Simulation summary

Task: estimate the GW (G0W0 from r2SCAN) result for Pb substituting for Al (4-fold site) in Al4TiO8 [C2/m] (1 in 12).
Answer: calculated gap between filled and empty levels 1.888 eV